{"compound": "gaseous Te(OEt)2", "method": "PBE0-D3(BJ)", "dipole moment [D]": 0.18, "HOMO level [eV]": -6.04, "calculated HOMO–LUMO gap [eV]": 4.71, "ZPVE [kJ/mol]": 369.0, "absolute entropy at 298 K (standard state) [J/(mol K)]": 410, "harmonic frequency of the strongest IR band [cm⁻¹]": 1078}